DFT results

Task: estimate the HSE06 on r2SCAN geometries result for an H atom (of a hydroxyl; nearest O at 1.029 and 1.49 Å; its O has Ga at 1.84 Å (which has 4 O), In at 2.13 Å (6 O)) at interstitial H (charge -1; as a hydroxyl; nearest metals Ga at 2.1 Å, Ga at 2.3 Å, In at 2.4 Å, Zn at 2.7 Å and Zn at 3.2 Å) in a-InGaZnO (In:Ga:Zn = 2:3:1) (remark: such values missed their lab check, which had only other elements; a learned potential made the glass; the structure isn't a minimum in HSE06; metals trap two of the electrons, and in HSE06 such forms are almost never as stable as charge +1).
Answer: ²H quadrupole coupling constant C_Q 0.132 MHz and quadrupolar asymmetry 0.29

Q: What does HSE06 on r2SCAN geometries give for an H atom (of a hydroxyl; nearest O at 0.990 and 2.58 Å; its O has Ga at 2.09 Å (which has 6 O), In at 2.14 Å (4 O), In at 2.26 Å (6 O); H at 1.44 Å) at two interstitial H from a split H2 (charge 0; as one H on metal and a hydroxyl; the metals nearest to either H are In at 1.8 Å, Ga at 2.6 Å, In at 2.7 Å, In at 2.7 Å and In at 2.8 Å) in amorphous In-Ga mixed oxide with a molar In-to-Ga ratio of 2:1 (remark: such values missed their lab check, which had only other elements; a learned potential made the glass)?
A: The ²H quadrupole coupling constant C_Q is 0.228 MHz and the quadrupolar asymmetry is 0.01.

Task: estimate the r²SCAN result for an H atom (of a hydroxyl; nearest O at 0.967 and 2.52 Å; its O has Zn at 1.93 Å (which has 6 O), Zn at 2.02 Å (5 O)) at interstitial H (charge -1; as a hydroxyl; nearest metals Zn at 2.3 Å, Zn at 2.4 Å, Zn at 2.6 Å, Ga at 2.8 Å and Ga at 3.5 Å) in a-InGaZnO (In:Ga:Zn = 1:2:1) (remark: such values missed their lab check, which had only other elements; a learned potential made the glass; metals trap two of the electrons, and in HSE06 such forms are almost never as stable as charge +1; includes a lasting rearrangement of the glass).
Answer: ²H quadrupole coupling constant C_Q 0.300 MHz and quadrupolar asymmetry 0.06